{"formula": "KBeB3N4", "sg": "Pmma, no. 51", "case": "temperature: 300", "xc": "Boltzmann equation in PBEsol", "directionally averaged lattice thermal conductivity κ_l at 300 K from the phonon BTE with PBEsol force constants [W/(m K)]": 21.23, "smallest principal value of the PBEsol BTE lattice thermal conductivity tensor at 300 K [W/(m K)]": 2.10, "κ_L,max/κ_L,min at 300 K from the PBEsol phonon BTE": 14.9, "average fractional linewidth Γ/ω at T = 300 K from the phonon BTE with PBEsol force constants [%]": 3.9, "coherence fraction κ_C/κ_L at 300 K (PBEsol, BTE) [%]": 1}
{"formula": "K2Li3InO4", "sg": "P-1, no. 2", "case": "temperature: 300", "xc": "Boltzmann equation in PBEsol", "directionally averaged lattice thermal conductivity κ_l at 300 K from the phonon BTE with PBEsol force constants [W/(m K)]": 1.33, "smallest principal value of the PBEsol BTE lattice thermal conductivity tensor at 300 K [W/(m K)]": 0.94, "κ_L,max/κ_L,min at 300 K from the PBEsol phonon BTE": 1.75, "average fractional linewidth Γ/ω at T = 300 K from the phonon BTE with PBEsol force constants [%]": 5.9, "coherence fraction κ_C/κ_L at 300 K (PBEsol, BTE) [%]": 34}
{"formula": "KRhSeS", "sg": "P3m1, no. 156", "case": "temperature: 300", "xc": "Boltzmann equation in PBEsol", "directionally averaged lattice thermal conductivity κ_l at 300 K from the phonon BTE with PBEsol force constants [W/(m K)]": 8.49}
{"formula": "RbRhO2", "sg": "R-3m, no. 166", "case": "temperature: 300", "xc": "Boltzmann equation in PBEsol", "directionally averaged lattice thermal conductivity κ_l at 300 K from the phonon BTE with PBEsol force constants [W/(m K)]": 24.99}
{"formula": "altaite (PbTe)", "case": "temperature: 300", "lab value": "thermal conductivity 2.4 W/(m K) (300 K, bulk, approximate)", "xc": "Boltzmann equation in PBEsol", "directionally averaged lattice thermal conductivity κ_l at 300 K from the phonon BTE with PBEsol force constants [W/(m K)]": 2.43, "smallest principal value of the PBEsol BTE lattice thermal conductivity tensor at 300 K [W/(m K)]": 2.43, "κ_L,max/κ_L,min at 300 K from the PBEsol phonon BTE": 1.00, "average fractional linewidth Γ/ω at T = 300 K from the phonon BTE with PBEsol force constants [%]": 3.8, "coherence fraction κ_C/κ_L at 300 K (PBEsol, BTE) [%]": 4}
{"formula": "Ba2YTaO6", "sg": "I4/m, no. 87", "case": "temperature: 300", "xc": "Boltzmann equation in PBEsol", "directionally averaged lattice thermal conductivity κ_l at 300 K from the phonon BTE with PBEsol force constants [W/(m K)]": 1.40, "smallest principal value of the PBEsol BTE lattice thermal conductivity tensor at 300 K [W/(m K)]": 1.36, "κ_L,max/κ_L,min at 300 K from the PBEsol phonon BTE": 1.11, "average fractional linewidth Γ/ω at T = 300 K from the phonon BTE with PBEsol force constants [%]": 7.8, "coherence fraction κ_C/κ_L at 300 K (PBEsol, BTE) [%]": 34}
{"formula": "Be2ZrF8", "sg": "I-4, no. 82", "case": "temperature: 300", "xc": "Boltzmann equation in PBEsol", "directionally averaged lattice thermal conductivity κ_l at 300 K from the phonon BTE with PBEsol force constants [W/(m K)]": 6.19}
{"formula": "rhombohedral perovskite LaAlO3", "case": "temperature: 300", "lab value": "thermal conductivity 0.32 W/(cm K) (single crystal, substrate at superconducting YBCO bolometer operating temperature)", "xc": "Boltzmann equation in PBEsol", "directionally averaged lattice thermal conductivity κ_l at 300 K from the phonon BTE with PBEsol force constants [W/(m K)]": 7.73}
{"formula": "anatase-type ZrO2", "sg": "I41/amd", "case": "temperature: 300", "lab value": "ZrO2 (phase not stated): thermal conductivity 2.1 W/(m K) (ceramic, 298 K)", "xc": "Boltzmann equation in PBEsol", "directionally averaged lattice thermal conductivity κ_l at 300 K from the phonon BTE with PBEsol force constants [W/(m K)]": 10.46}
{"formula": "LuZnPO", "sg": "P4/nmm, no. 129", "case": "temperature: 300", "xc": "Boltzmann equation in PBEsol", "directionally averaged lattice thermal conductivity κ_l at 300 K from the phonon BTE with PBEsol force constants [W/(m K)]": 5.71}
{"formula": "YZnAsO", "sg": "P4/nmm, no. 129", "case": "temperature: 300", "xc": "Boltzmann equation in PBEsol", "directionally averaged lattice thermal conductivity κ_l at 300 K from the phonon BTE with PBEsol force constants [W/(m K)]": 4.90}
{"formula": "CeGaSbO6", "sg": "P312, no. 149", "xc": "Boltzmann equation in PBEsol", "directionally averaged lattice thermal conductivity κ_l at 300 K from the phonon BTE with PBEsol force constants [W/(m K)]": 9.44}